Computed values

Q: What does RPBE ΔSCF on r²SCAN+rVV10 geometries give for a C atom (bonded to H and 2 C) of intact adsorbed Pt(MeCp)Me3 on (2×2)-O_hcp/Ru(0001) at θ_O = 0.25 (at a coverage of 0.99/nm²) (remark: not checked against measurements; partly dissociated, with a bond stretched by over 18%)?
A: The core-level C 1s binding-energy shift (relative to C bonded to H, 2 C and Pt in gaseous Pt(MeCp)Me3, 1.42, 1.43 and 2.33 Å from its heavy neighbours, after adding the adsorbate-free surface's work function) is -1.61 eV.

Task: estimate the DFT (r2SCAN) result for an O atom (bonded to 1 In, 1 Ga and 1 Zn; 3.21 Å from the defect) at an O vacancy holding two H (charge 0; as two H on metals; the missing O was bonded to 2 In and 1 Zn; nearest metals In at 2.1 Å, In at 2.5 Å, Zn at 2.5 Å, Zn at 2.6 Å and Zn at 3.7 Å) in underdense amorphous InGaZnO₄ of density 4.75 g/cm³ (remark: such values missed their lab check; a learned potential made the glass).
Answer: quadrupole coupling C_Q of ¹⁷O 5.64 MHz and field-gradient asymmetry η 0.23

Task: estimate the DFT (r2SCAN) result for an O atom (bonded to 3 In; 2.98 Å from the defect) at interstitial H (charge -1; as a hydroxyl; nearest metals In at 2.6 Å, In at 2.6 Å, In at 3.2 Å, Ga at 3.3 Å and Zn at 3.7 Å) in amorphous In-Ga-Zn oxide (In:Ga:Zn = 3:1:1) (remark: such values missed their lab check; a learned potential made the glass; metals trap two of the electrons, and in HSE06 such forms are almost never as stable as charge +1).
Answer: quadrupole coupling C_Q of ¹⁷O 5.16 MHz and field-gradient asymmetry η 0.21

Q: What does harmonic transition-state theory on optB88-vdW//rev-vdW-DF2 give for NH₃* + O* → NH₂* + OH* over the Al-terminated γ-TiAl (110) surface (remark: the same calculation in rev-vdW-DF2 missed its lab check on barriers; the surface itself rearranges)?
A: The log10 of the backward rate constant in s⁻¹ (300 °C, per site at unit coverages) is 8.6.

Q: What does rev-vdW-DF2 give for AlFI₂(ads) → AlFI(ads) + I(ads) on IrAl(110) with mixed Al/Ir termination (remark: this method missed its lab check)?
A: The activation barrier from the adsorbed reactant is 0.03 eV and the energy of the transition state relative to the gas-phase reactant is -3.15 eV.

Q: What does r²SCAN+rVV10 give for originally adsorbate-free NiSi(010) (space group setting Pnma, shortest cell edge b) after an uptake of 14.2 Cl atoms/nm² (cell area 1.13 nm²) (remark: a rebuilt layer, which a real surface needn't reach; from a provisional projection; the starting surface has a lower form)?
A: The mean Cl-Si ICOHP (added Cl bonded to 1 Si) is -7.26 eV and the mean Cl-Si bond order ICOBI (added Cl bonded to 1 Si) is 0.88.

Q: What does DD-PBE0 on HSE06 geometries give for a defect pair of a missing gallium atom and a missing phosphorus atom (v_Ga–v_P) in cubic gallium phosphide (charge -3, spin 1/2, about Cs symmetry, nucleus: P with 4 Ga at 2.34 to 2.42 Å, 5.77 Å from the atom with the most spin, mean of 2 alike) (remark: the isotropic part lacks core polarization)?
A: The isotropic ³¹P hyperfine coupling a is 123 MHz and the axial ³¹P hyperfine coupling b (A∥ = a + 2b) is 9.70 MHz.

Task: estimate the LC-ωPBE-D3(BJ)/SMD//B3LYP-D4 result for Si-H oxidation of SiF₃-H by H₂O₂(aq) (stepwise oxidation mechanism, 3 additional explicit waters, etchant concentration 1 mol/L) (remark: this method missed its lab check).
Answer: Gibbs energy barrier at 25 °C (largest rise from the reactants or any minimum reached first) 93.4 kJ/mol and log10 of the Eyring rate per bond in s⁻¹ (25 °C, 1 mol/L of etchant) -3.6

Task: estimate the transition-state theory on r²SCAN+rVV10 result for the reaction B-N + H2 → B-H + H-N of one molecule with one B-N bond in trigonally bonded (sp²) a-BN (one bond selected for low ETS, r = 1.48 Å, CN(attacked B) = 3 N, CN(leaving N) = 3 B, θ(B–N–B) = 102° and 143° relative to the bond) (remark: not checked against measurements; the glass is a bond-switching model; may be several orders of magnitude too high; the highest of 3 saddles; the H passes by way of another atom; no tunnelling or back reaction).
Answer: log10 of the rate constant in s⁻¹ (once the molecule is beside the bond, 25 °C) 3.4 and log10 of the rate per bond in s⁻¹ (in equilibrium with the gas at 1 bar, 25 °C) 2.0

Q: What does DFT (r2SCAN) give for an O atom (bonded to 1 In and 3 Zn at 1.96 to 2.15 Å) in amorphous In-Ga-Zn oxide (In:Ga:Zn = 5:1:6) (defect-free, quenched sample 1) (remark: such values missed their lab check; a learned potential made the glass)?
A: The quadrupole coupling C_Q of ¹⁷O is 3.27 MHz and the field-gradient asymmetry η is 0.72.

Q: What does transition-state theory with Eckart tunneling on PBE0-D3(BJ)//ωB97X-D3(BJ) give for the gas-phase reaction HCl + SiF(OSiH3)3 → HF + SiCl(OSiH3)3 (second reactant: a molecular model of a fluoride; surface modeled: silica) (remark: not checked against measurements)?
A: The log10 of the rate constant in cm³ molecule⁻¹ s⁻¹ (100 °C, high-pressure limit) is -35.7, the log10 of the rate constant in cm³ molecule⁻¹ s⁻¹ (200 °C, high-pressure limit) is -31.0, the log10 of the rate constant in cm³ molecule⁻¹ s⁻¹ (300 °C, high-pressure limit) is -27.9 and the log10 of the rate constant in cm³ molecule⁻¹ s⁻¹ (400 °C, high-pressure limit) is -25.7.

Task: estimate the r²SCAN + T-matrix and Boltzmann transport result for a tantalum-for-gallium substitution (Ta_Ga) in alpha-gallium oxide (charge state +2, free-carrier scattering neglected, defect concentration 1 × 10²⁰ cm⁻³) (remark: this method missed its lab check on dopants that give free carriers).
Answer: mean phonon-defect scattering rate from the mass change alone (1.5 THz) 0.87 ns⁻¹, mean phonon-defect scattering rate from the mass change alone (2 THz) 4.2 ns⁻¹, mean phonon-defect scattering rate from the mass change alone (3 THz) 90 ns⁻¹, mean phonon-defect scattering rate from the mass change alone (4 THz) 64 ns⁻¹, mean phonon-defect scattering rate from the mass change alone (6 THz) 43 ns⁻¹ and mean phonon-defect scattering rate from the mass change alone (8 THz) 40 ns⁻¹